First-principles data

r²SCAN+rVV10 gives Ga₂Te₂Se (No. 9) an elastic constant C46 of 0.5 GPa.
r²SCAN gives vanadium molybdenum manganese boride (V₂MoMn₃B₄) (No. 38) an elastic constant C11 of 418 GPa, an elastic constant C12 of 149 GPa, an elastic constant C13 of 130 GPa, an elastic constant C22 of 454 GPa, an elastic constant C23 of 81.0 GPa and an elastic constant C33 of 466 GPa.
r²SCAN gives intermetallic Zn₁₃In (No. 226) a PDOS(EF) of zinc 3d orbitals per eV per atom of Zn of 0.004, a PDOS(EF) of indium 5s orbitals per eV per atom of In of 0.10 and a PDOS(EF) of indium 5p orbitals per eV per atom of In of 0.31.
r²SCAN gives SrZn4 (I4/mmm) a PDOS(EF) of strontium 4d orbitals per eV per atom of Sr of 0.97 and a PDOS(EF) of zinc 3d orbitals per eV per atom of Zn of 0.007.